Calculated properties

[r2SCAN] Tc3Mo on amorphous ZrO2 (remark: a learned potential made the glass; this method failed a lab check: effective work function on HfO₂): effective work function of the metal on the dielectric = 4.148 eV
[r2SCAN] crystalline TaTiN2 deposited on a-ZrO2 (remark: a learned potential made the glass; this method failed its lab check): effective work function of the metal on the dielectric = 3.762 eV
[r2SCAN] LuPt deposited on a-ZrO2 (remark: a learned potential made the glass; this method failed a lab check: effective work function on HfO₂): effective work function of the metal on the dielectric = 3.622 eV
[r2SCAN] largely disordered Tl on amorphous ZrO2 with 4.5 O/nm² between them (remark: a learned potential made the glass; this method failed its lab check): effective work function of the metal on the dielectric = 4.907 eV
[r2SCAN] crystalline V3Sc deposited on a-Al2O3 (remark: a learned potential made the glass; this method failed its lab check): effective work function of the metal on the dielectric = 3.578 eV
[r2SCAN] Pd3Ta on amorphous Al2O3 (remark: a learned potential made the glass; this method failed a lab check: effective work function on HfO₂): effective work function of the metal on the dielectric = 4.529 eV
[r2SCAN] crystalline MoScC2 deposited on a-Al2O3, with 4.5 O/nm² at the interface (remark: a learned potential made the glass; this method failed its lab check): effective work function of the metal on the dielectric = 3.928 eV
[r2SCAN] LuTa deposited on a-SiO2 (remark: a learned potential made the glass): effective work function of the metal on the dielectric = 3.347 eV, work function of the metal surface exposed by separating the interface = 2.941 eV, unrelaxed work of adhesion = 2.916 J m⁻²